First-principles data

Compound & Space group & Case & Theory & Remark & Result \\
\hline
Ni2In-type Mn2Sn & - & +1% [1-100] uniaxial strain, lateral dimensions fixed & PBE & - & electronic DOS in a window of about ±0.2 eV centered on the Fermi energy 0.619 states/eV per atom; DOS spin polarization near E_F -5.77 %; maximum local spin moment 3.049 μ_B; elastic strain energy 0.920 meV atom⁻¹; uniaxial stress σ (positive in tension) 1.864 GPa \\
CoPdGe2 & #4 & - & PBEsol & - & electronic DOS in a window of about ±0.2 eV centered on the Fermi energy 0.505 states/eV per atom \\
Hf2TaNb2C5 & #12 & sheared by +2.25% between the [100] and [010] axes & PBEsol & - & electronic DOS in a window of about ±0.2 eV centered on the Fermi energy 0.308 states/eV per atom; elastic strain energy 4.615 meV atom⁻¹; shear stress 5.793 GPa \\
MgZn2PSb & #99 & - & LDA & - & electronic DOS in a window of about ±0.2 eV centered on the Fermi energy 0.290 states/eV per atom \\
rhombohedral antimony & - & - & r2SCAN+SOC & doubtful & electronic DOS in a window of about ±0.2 eV centered on the Fermi energy 0.065 states/eV per atom \\
niobium dioxide & #141 & (001)-plane biaxial strain: -1.5% & PBE & - & electronic DOS in a window of about ±0.2 eV centered on the Fermi energy 0.233 states/eV per atom; elastic strain energy 11.96 meV atom⁻¹; ⟨σ_∥⟩ (tension positive) -11.07 GPa \\
hexagonal rhenium diboride & - & at 8 GPa & PBE & - & electronic DOS in a window of about ±0.2 eV centered on the Fermi energy 0.211 states/eV per atom \\
InVO2S2 & #65 & with the lattice vectors of InTaO2S2 & PBE & - & electronic DOS in a window of about ±0.2 eV centered on the Fermi energy 0.439 states/eV per atom \\
Ta6CN2 & #149 & - & vdW-DF-cx & - & electronic DOS in a window of about ±0.2 eV centered on the Fermi energy 0.292 states/eV per atom \\
Nb3Mo3C4 & #99 & at 5 GPa & r2SCAN & - & electronic DOS in a window of about ±0.2 eV centered on the Fermi energy 0.456 states/eV per atom \\
CrMn3O6 & R3 & - & revPBE & - & electronic DOS in a window of about ±0.2 eV centered on the Fermi energy 0.479 states/eV per atom; DOS spin polarization near E_F 98.62 %; maximum local spin moment 3.545 μ_B \\
trimolybdenum silicide & #223 & with the lattice vectors of Cr3Si & SCAN & - & electronic DOS in a window of about ±0.2 eV centered on the Fermi energy 0.329 states/eV per atom \\
CsCl-type nickel monoaluminide & - & (001)-plane biaxial strain: -1% & PBE & - & electronic DOS in a window of about ±0.2 eV centered on the Fermi energy 0.423 states/eV per atom; mean carrier speed at the Fermi energy 7.245 10⁵ m/s; elastic strain energy 0.753 meV atom⁻¹; ⟨σ_∥⟩ (tension positive) -1.055 GPa \\
Ge3Sn2C3 & #156 & - & RPBE & - & electronic DOS in a window of about ±0.2 eV centered on the Fermi energy 0.186 states/eV per atom \\
zirconium carbosulfide MAX phase & #194 & under biaxial strain of +2.4% in the (11-20) plane, other dimensions fixed & PW91 & - & electronic DOS in a window of about ±0.2 eV centered on the Fermi energy 0.214 states/eV per atom \\
HfNbCN & P4/mmm & - & PBE & - & electronic DOS in a window of about ±0.2 eV centered on the Fermi energy 0.368 states/eV per atom; mean carrier speed at the Fermi energy 7.689 10⁵ m/s; intraband plasma frequency ω_p (isotropic average) 7.272 eV; intraband plasma energy for polarisation parallel to the basal plane 7.323 eV; Drude plasma frequency for light polarized along c 7.167 eV; orientation-averaged ρλ product 7.560 10⁻¹⁶ Ω m² \\